Computed values

* SrCaLa4C2Sn2 (I4/mmm): BEEF-vdW (remark: doubtful: it includes the strain energy of another functional's geometry) E_f -0.45 eV/atom
* AuPt (R-3m), using the PtPd cell parameters: r²SCAN calculated VBM–CBM gap 0.00 eV; vs expt.: unstrained Au0.5Pt0.5 (alloy): band gap = 0 eV (metallic, no gap)
* BiRbSe₂ (R-3m): WC CBM effective mass 0.17 m_0
* AgNiCaSi₂ (I-4m2): HSE (remark: without LO-TO splitting) top zone-centre optical mode 386 cm-1
* Hg4Br3Cl3I2 (Fmm2): r2SCAN+D4 calculated VBM–CBM gap 1.32 eV
* 2H-TaS₂, uniaxial strain ε = +3% along [1-100]: HSEsol+SOC density of states within about 0.2 eV of the Fermi energy 0.518 states/eV per atom
* LuYKF₇ (Amm2): r²SCAN mean electronic dielectric constant ε∞ 2.089, direction-averaged n(0) 1.445
* PtPb₄S₄Se (R-3m): GGA-PBEsol E_f -0.39 eV/atom
* CrB-type NbB (Cmcm), +3% shear strain between [001] and [010]: r²SCAN ⟨dNN⟩ 2.127 angstrom, shortest B–X distance (X in the first shell) 1.854 angstrom, maximum distance from B to its first-shell neighbors 1.916 angstrom
* RuO2 (P42/mnm), +5.4% shear strain between [110] and [001]: rVV10 density of states within about 0.2 eV of the Fermi energy 0.620 states/eV per atom, energy relative to the unstrained structure 10.57 meV per atom, shear stress 5.778 GPa
* SnTi₂AsTe₂ (P-4m2): rVV10 (remark: without LO-TO splitting) top zone-centre optical mode 237 cm-1
* BeZn3O4 (I-42m): r²SCAN static dielectric constant 8.7